First-principles data

compound	space group	theory	result
C17H16O2S	P-1	r2SCAN+rVV10	C 2p orbital occupancy per atom 2.9; mean energy of the filled carbon 2p states measured from the valence band edge -4.56 eV; H 1s orbital occupancy per atom 0.7; mean energy of the filled hydrogen 1s states measured from the valence band edge -5.36 eV; O 2p orbital occupancy per atom 4.8; mean energy of the filled oxygen 2p states measured from the valence band edge -3.40 eV
Y2Se2S	Cmcm	r2SCAN shifted to the HSE06 gap	static refractive index n(0) 2.66; high-frequency dielectric constant 7.06; optical constant n at 589 nm 2.90; optical birefringence (λ → ∞) 0.085; birefringence at a wavelength of 589 nm 0.139; direct absorption onset at α = 1 μm⁻¹ 2.49 eV